Crystal; System; Theory; Bader atomic charge at a single O site (distance to defect centre: 1.6 Å) [e]; Bader atomic charge at a single O site (distance to defect centre: 1.7 Å) [e]; Bader atomic charge at a single O site (distance to defect centre: 2.4 Å) [e]; Bader atomic charge at a single O site (distance to defect centre: 2.6 Å) [e]; Bader atomic charge at a single Hf site (distance to defect centre: 2.7 Å) [e]; Bader atomic charge at a single Hf site (distance to defect centre: 2.8 Å) [e]
monoclinic hafnium(IV) oxide; pair made of Sr at the Hf position and a Cu interstitial, q = -1; DFT-r2SCAN; -1.28; -1.28; -1.29; -1.35; 2.60; 2.59